Simulation summary

According to r2SCAN meta-GGA, Li6 Mn1 N4 in P4̄3m has a crystallographic density Dx of 2.29 g/cm³, an E_hull (compound itself excluded from the hull) of 35 meV/atom, a cohesive energy per atom of 3.51 eV per atom and a density of states at the Fermi level of 0.24 per eV per atom.
According to r²SCAN+rVV10, N4 Sc2 Se1 Si2 in P3̄ has a crystallographic density Dx of 3.84 g/cm³, an E_hull (compound itself excluded from the hull) of 134 meV/atom and a cohesive energy per atom of 6.04 eV per atom.
According to r2SCAN meta-GGA, Mn4 Nb1 P2 in P4₂/mnm has a crystallographic density Dx of 7.16 g/cm³, an E_hull (compound itself excluded from the hull) of 127 meV/atom, a cohesive energy per atom of 4.21 eV per atom and a density of states at the Fermi level of 0.56 per eV per atom.
At the r2SCAN meta-GGA level, magnesium silicon phosphide in Pna2₁ shows a crystallographic density Dx of 2.27 g/cm³, an E_hull (compound itself excluded from the hull) of -74 meV/atom and a cohesive energy per atom of 3.82 eV per atom. As measured, MgSiP2 (chalcopyrite, I-42d) has a density of 2.3 g/cm³ (298 K, X-ray).
According to r²SCAN+rVV10, Al1 As3 Cd1 Ge1 in I4̄ has a crystallographic density Dx of 5.01 g/cm³, an E_hull (compound itself excluded from the hull) of 9 meV/atom and a cohesive energy per atom of 3.33 eV per atom.
According to r²SCAN+rVV10, C2 Hf1 N5 Sc1 in P2₁/m has a crystallographic density Dx of 4.81 g/cm³, an E_hull (compound itself excluded from the hull) of 49 meV/atom and a cohesive energy per atom of 6.61 eV per atom.
At the r²SCAN+U level, Au2 Cr1 O6 Pt1 in Pc shows a crystallographic density Dx of 9.94 g/cm³, an E_hull (compound itself excluded from the hull) of 27 meV/atom and a density of states at the Fermi level of 0.25 per eV per atom.
According to r2SCAN meta-GGA, Ca1 Fe1 In3 O4 in R3̄m has a crystallographic density Dx of 5.37 g/cm³ and an E_hull (compound itself excluded from the hull) of 162 meV/atom.
At the r²SCAN+rVV10 level, Si1 Te3 in P2₁/c shows a crystallographic density Dx of 4.91 g/cm³, an E_hull (compound itself excluded from the hull) of 18 meV/atom and a cohesive energy per atom of 3.13 eV per atom.
At the r²SCAN+U level, Co2 Ge1 O6 Sr1 in I4mm shows a crystallographic density Dx of 4.78 g/cm³ and an E_hull (compound itself excluded from the hull) of 185 meV/atom.
At the r2SCAN meta-GGA level, Ta2O2N in P3 shows a crystallographic density Dx of 11.80 g/cm³, an E_hull (compound itself excluded from the hull) of 109 meV/atom, a cohesive energy per atom of 7.46 eV per atom and a density of states at the Fermi level of 0.13 per eV per atom.
At the r2SCAN meta-GGA level, CuIn2Si2N5 in Pbcm shows a crystallographic density Dx of 5.46 g/cm³, an E_hull (compound itself excluded from the hull) of 92 meV/atom and a cohesive energy per atom of 4.74 eV per atom.
According to r2SCAN meta-GGA, Al1 Be3 N3 in P6₃/mmc has a crystallographic density Dx of 3.17 g/cm³, an E_hull (compound itself excluded from the hull) of 76 meV/atom and a cohesive energy per atom of 5.45 eV per atom.
At the r2SCAN meta-GGA level, Au2 Ga2 O4 Si1 in P1 shows a crystallographic density Dx of 8.05 g/cm³, an E_hull (compound itself excluded from the hull) of 59 meV/atom, a cohesive energy per atom of 4.93 eV per atom and a density of states at the Fermi level of 0.08 per eV per atom.
According to r2SCAN meta-GGA, TaRe3Co8B4 in Pm has a crystallographic density Dx of 12.93 g/cm³, an E_hull (compound itself excluded from the hull) of 95 meV/atom, a cohesive energy per atom of 5.99 eV per atom and a density of states at the Fermi level of 0.68 per eV per atom.
At the r²SCAN+rVV10 level, Bi2 Ta1 Ti1 in C2/m shows a crystallographic density Dx of 12.07 g/cm³, an E_hull (compound itself excluded from the hull) of 67 meV/atom, a cohesive energy per atom of 4.68 eV per atom and a density of states at the Fermi level of 0.46 per eV per atom.
At the r2SCAN meta-GGA level, Ba3 Fe2 O8 in C2/m shows a crystallographic density Dx of 5.36 g/cm³, an E_hull (compound itself excluded from the hull) of 22 meV/atom and a cohesive energy per atom of 5.14 eV per atom.
According to r²SCAN+rVV10, Mn3 P4 Y2 in P6₃/mmc has a crystallographic density Dx of 5.02 g/cm³, an E_hull (compound itself excluded from the hull) of 86 meV/atom, a cohesive energy per atom of 4.78 eV per atom and a density of states at the Fermi level of 0.19 per eV per atom.
According to r²SCAN+rVV10, Pt1 Sb4 Zr2 in P2₁/m has a crystallographic density Dx of 9.02 g/cm³, an E_hull (compound itself excluded from the hull) of 91 meV/atom, a cohesive energy per atom of 4.84 eV per atom and a density of states at the Fermi level of 0.37 per eV per atom.
At the r²SCAN+U+rVV10 level, Fe2O3 in C2/m shows a crystallographic density Dx of 4.82 g/cm³ and an E_hull (compound itself excluded from the hull) of 57 meV/atom. As measured, Fe2O3 (R-3c) has a density of 5.25 g/cm³ (288 to 293 K).
According to r²SCAN+rVV10, NaLiC2O4·8H2O in P-1 has a crystallographic density Dx of 1.77 g/cm³, an E_hull (compound itself excluded from the hull) of 51 meV/atom and a cohesive energy per atom of 4.00 eV per atom.
At the r²SCAN+rVV10 level, P2 Ru2 S1 in P2₁/c shows a crystallographic density Dx of 6.81 g/cm³, an E_hull (compound itself excluded from the hull) of 125 meV/atom, a cohesive energy per atom of 5.32 eV per atom and a density of states at the Fermi level of 0.19 per eV per atom.
According to r2SCAN meta-GGA, zinc-blende SnGe has a crystallographic density Dx of 5.52 g/cm³, a cohesive energy per atom of 3.54 eV per atom and a density of states at the Fermi level of 0.003 per eV per atom.
At the r2SCAN meta-GGA level, dinickel phosphide in P6̄2m shows a crystallographic density Dx of 7.54 g/cm³, an E_hull (compound itself excluded from the hull) of 33 meV/atom, a cohesive energy per atom of 4.72 eV per atom and a density of states at the Fermi level of 0.64 per eV per atom. Experiment gives it a density of 7.33 g/cm³ (300 K).